DFT results

Compound; System; Method; Remark; Result
reaction CH3CH2OH* + O* → CH3CH2O* + OH* on the W(110) surface; -; harmonic transition-state theory on RPBE//rev-vdW-DF2; -; log10 of the backward rate constant in s⁻¹ (300 °C, per site at unit coverages) 10.0
transfer of one (CH3)3CN ligand from adsorbed Mo((CH3)3CN)2 to the Mo(110) surface (leaving adsorbed Mo((CH3)3CN)); -; harmonic transition-state theory on RPBE//rev-vdW-DF2; "a bond is so stretched that an adsorbate may be little more than its pieces; a ligand is bound by another atom than usual; the saddle is mainly another motion than the bond's breaking"; log10 of the backward rate constant in s⁻¹ (300 °C, per site at unit coverages) 4.4
the reaction SiH2OCH3* → CH3O* + SiH2* on Si-terminated TaSi2(10-12); -; harmonic transition-state theory on r2SCAN+rVV10//rev-vdW-DF2; the same calculation in rev-vdW-DF2 missed its lab check on barriers; log10 of the backward rate constant in s⁻¹ (300 °C, per site at unit coverages) 8.5
reaction of adsorbed NH3 with adsorbed O to give adsorbed NH2 and adsorbed OH on Ru(0001) pre-covered with 7.9 O atoms per nm²; surface cell area 1.02 nm²; harmonic transition-state theory on r2SCAN+rVV10//rev-vdW-DF2; "the same calculation in rev-vdW-DF2 missed its lab check on clean surfaces' barriers; no saddle was found on the path"; log10 of the backward rate constant in s⁻¹ (300 °C, per site at unit coverages) 10.0
elementary step *CH2CC → *CHCC + *H over Sc/Si-terminated ScSi(010) (lattice parameters ordered c < a < b); -; harmonic transition-state theory on optB88-vdW//rev-vdW-DF2; "the same calculation in rev-vdW-DF2 missed its lab check on barriers; the program warned about an electronic state"; log10 of the backward rate constant in s⁻¹ (300 °C, per site at unit coverages) 3.6
N2H4* + F* → NH2NH* + HF* on the Mo/N-terminated β-Mo2N(001) surface; -; harmonic transition-state theory on optB88-vdW//rev-vdW-DF2; the same calculation in rev-vdW-DF2 missed its lab check on barriers; log10 of the backward rate constant in s⁻¹ (300 °C, per site at unit coverages) 10.0
Al(C2H5)2* + TiCl4* ⟶ Al(C2H5)2Cl* + TiCl3* step at the Al-terminated γ-TiAl (110) slab; -; harmonic transition-state theory on RPBE//rev-vdW-DF2; "may include the slab's own magnetism; the program warned about an electronic state; a reactant or product has no intact minimum"; log10 of the backward rate constant in s⁻¹ (300 °C, per site at unit coverages) 9.4
bimolecular step Ta(CH3CH(CH2)CH3)Cl4_ads + H_ads → TaCl4_ads + CH3CH(CH3)CH3_ads on the Al-terminated Al3Ta(110) slab; -; harmonic transition-state theory on r2SCAN+rVV10//rev-vdW-DF2; "the same calculation in rev-vdW-DF2 missed its lab check on barriers; the program warned about an electronic state"; log10 of the backward rate constant in s⁻¹ (300 °C, per site at unit coverages) -3.5
elementary step Cu(CH3NC(CH3)NCH2)* ⟶ Cu* + CH3NC(CH3)NCH2* on Al-terminated θ-phase CuAl2(001); -; harmonic transition-state theory on r2SCAN+rVV10//rev-vdW-DF2; "the same calculation in rev-vdW-DF2 missed its lab check on barriers; the surface itself rearranges; no saddle, as the path falls straight to the products"; log10 of the backward rate constant in s⁻¹ (300 °C, per site at unit coverages) 6.1
the reaction C6H6* → cyclo[CCHCHCHCHCH]* + H* on Si-terminated C54-TiSi2(111) precovered with 18.4 Si per nm²; 1.36 nm² cell; harmonic transition-state theory on RPBE//rev-vdW-DF2; "the surface itself rearranges; the layer rearranges into a lower form than its reference; an adsorbed state may be short-lived; the layer is metastable; only an estimate, as no saddle converged"; log10 of the backward rate constant in s⁻¹ (300 °C, per site at unit coverages) -0.7
splitting of chemisorbed SiCl3I into adsorbed SiCl2I and a chlorine adatom on Si-terminated Mo3Si(110); -; harmonic transition-state theory on r2SCAN+rVV10//rev-vdW-DF2; "the same calculation in rev-vdW-DF2 missed its lab check on barriers; DFT didn't follow the whole path"; "log10 of the backward rate constant in s⁻¹ (300 °C, per site at unit coverages) 0.2; log10 of the reaction probability per collision from the gas (300 °C) -0.2"
IrCl3* → IrCl2* + Cl* on Ir(111); -; harmonic transition-state theory on RPBE//rev-vdW-DF2; "a bond is so stretched that an adsorbate may be little more than its pieces; it probably has a faster way to split"; log10 of the backward rate constant in s⁻¹ (300 °C, per site at unit coverages) 6.2
elementary step H2O* → OH* + H* on the Si termination of tetragonal MoSi2(112) at 12.1 nm⁻² O precoverage; surface cell area 1.24 nm²; harmonic transition-state theory on RPBE//rev-vdW-DF2; "the surface itself rearranges; the layer rearranges into a higher form than its reference, and a lower one may exist; the layer has a lower arrangement that the search missed; may include a further rebuilding of the surface"; log10 of the backward rate constant in s⁻¹ (300 °C, per site at unit coverages) -2.0
elementary step *BN → *B + *N on the Ni/Si-terminated (111) surface of NiSi; -; harmonic transition-state theory on RPBE//rev-vdW-DF2; "a lower minimum than the products' lies just after the saddle; the barrier may be far too high, as the path may not begin at the reactant's lowest pose"; log10 of the backward rate constant in s⁻¹ (300 °C, per site at unit coverages) 2.4
reaction Co(CO)* → Co* + CO* on Si-terminated CoSi2(111) precovered with 2.7 Co per nm²; surface cell area 1.12 nm²; harmonic transition-state theory on rev-vdW-DF2; "this method missed its lab check on clean surfaces' barriers; the program warned about an electronic state; only an estimate, as no saddle converged"; log10 of the backward rate constant in s⁻¹ (300 °C, per site at unit coverages) 2.9
the reaction Al(hfac)(CH3)2* → Al(CH3)2* + hfac* on Rh(111); hfac: hexafluoroacetylacetonate; harmonic transition-state theory on optB88-vdW//rev-vdW-DF2; "the same calculation in rev-vdW-DF2 missed its lab check on barriers; DFT didn't follow the whole path"; "log10 of the backward rate constant in s⁻¹ (300 °C, per site at unit coverages) 11.5; log10 of the reaction probability per collision from the gas (300 °C) 0.0"
reaction H2O* + O* → 2 OH* on Si-terminated PtSi(011) (axes b < a < c); -; harmonic transition-state theory on optB88-vdW//rev-vdW-DF2; the same calculation in rev-vdW-DF2 missed its lab check on barriers; log10 of the backward rate constant in s⁻¹ (300 °C, per site at unit coverages) -5.5
elementary step SiH3OC(CH3)(CHC(CH3)(O))(ads) → acac(ads) + SiH3(ads) on the Cu(111) surface; acac: acetylacetonate; harmonic transition-state theory on rev-vdW-DF2; "this method missed its lab check on barriers; it probably has a faster way to split"; "log10 of the backward rate constant in s⁻¹ (300 °C, per site at unit coverages) 7.7; log10 of the reaction probability per collision from the gas (300 °C) -3.0"
Al(N(CH3)2)2(Cp)* → Al(N(CH3)2)(Cp)* + N(CH3)2* on the Al/Co-terminated CoAl(110) surface; -; harmonic transition-state theory on RPBE//rev-vdW-DF2; -; "log10 of the backward rate constant in s⁻¹ (300 °C, per site at unit coverages) 5.6; log10 of the reaction probability per collision from the gas (300 °C) -4.8"
surface decomposition of SiHBr2* to SiHBr* + Br* on the Si termination of tetragonal-phase WSi2(112); -; harmonic transition-state theory on optB88-vdW//rev-vdW-DF2; "the same calculation in rev-vdW-DF2 missed its lab check on barriers; the surface itself rearranges; no saddle, as the path falls straight to the products"; log10 of the backward rate constant in s⁻¹ (300 °C, per site at unit coverages) 8.3
the reaction C2H6* → C2H5* + H* on Ru/Si-terminated CsCl-type RuSi(110); -; harmonic transition-state theory on RPBE//rev-vdW-DF2; -; "log10 of the backward rate constant in s⁻¹ (300 °C, per site at unit coverages) 7.9; log10 of the reaction probability per collision from the gas (300 °C) -14.7"